First-principles data

Formula & Symmetry & Case & Functional & Result \\
\hline
Be₃Al₂C₃ (beryllium aluminum carbide) & R3m & - & r²SCAN & theoretical band-gap energy 1.8 eV \\
Ge₂O₆Pb & P3̄1m & - & HSE06 & theoretical band-gap energy 1.6 eV \\
Nb₃Fe₂CoC (niobium iron cobalt carbide) & Fd3̄m & double counting: fixed, bands: pbesol, kelvin: 600 & PBEsol+DMFT at 600 K with a fixed double counting & minimum of the magnetic-ion character at the VBM and at the CBM (DMFT, 0 if gapless or if the gap is set by a wide band) 0.00 % \\
intermetallic CaTa₂Ni₄ & P4/mmm & - & r²SCAN & D_calc 9.00 g/cm³; energy relative to competing phases 35 meV per atom; electronic density of states at the Fermi level N(EF) 0.48 per eV per atom \\
intermetallic Mn₉Fe & C2/m & - & r²SCAN & D_calc 6.49 g/cm³; energy relative to competing phases 18 meV per atom; cohesive energy (E_coh) 3.35 eV/atom; electronic density of states at the Fermi level N(EF) 0.61 per eV per atom \\
Cd₄LuMn₂S₁₈Sc₂Tl₃Zn₆ & P3̄m1 & - & PBEsol, on the structure from r2SCAN & clamped-ion dielectric permittivity within GGA-PBEsol 7.27 \\
GeLi₃S₂ & R3̄m & (0001) slab & r²SCAN & IP 3.8 eV \\
Fe₈Ni₃O₁₈Te & P3 & transition: either & HSE06 fit to orders & mean-field magnetic ordering temperature from HSE06 energy mapping 915 K; Curie-Weiss temperature from HSE06 energy mapping -825 K; width of the magnon spectrum from mapping HSE06 energies of magnetic orders onto a spin model 105 meV \\
Be₄N₄Si & P4̄3m & (100) slab & r²SCAN & surface energy 2.5 J/m^2 \\
CaGeMn₂N₄ & P2₁/c & - & r²SCAN & atomic volume 11 Å^3/atom \\
Al2GeO5 & Pmmn & - & HSE06 & theoretical minimum direct energy gap 5.39 eV; D_calc 4.41 g/cm³; energy relative to competing phases 38 meV per atom \\
VWSi₂ (vanadium tungsten silicide) & Cmme & - & r²SCAN & magnetization M 0.0 μB/atom \\